Simulation summary

[r2SCAN] diamond-cubic Ge (Fd-3m, No. 227), F interstitial defect complexed with a substitutional Bi dopant (Fᵢ–Bi_Ge), at the measured lattice, charge 0, atom: Bi with 4 Ge at 2.68 to 2.80 Å, part of the defect: Bader charge of Bi (ground state) = 0.03 e
[r2SCAN] an extra Bi atom in amorphous Ru72B28, relaxed from the largest voids, mean over sites (remark: a learned potential made the glass): Bader charge of Bi (at rest) = 0.50 e, Bader volume of Bi (at rest) = 18.2 Å³, magnetic moment of Bi (at rest) = 0 μB, distance from Bi to its nearest atom (at rest) = 2.62 Å